Task: estimate the r²SCAN+rVV10 result for the reaction PH3(g) → PH2* + H* (dissociative adsorption; PH2 goes to the N atom and H to the In atom) at two bonded surface atoms (bare In and bare N) on clean InN(10-10) surface (in-plane supercell area 1.61 nm²).
Answer: formed P-N bond length in the final state (FS) 1.67 Å and formed H-In bond length in the final state (FS) 1.73 Å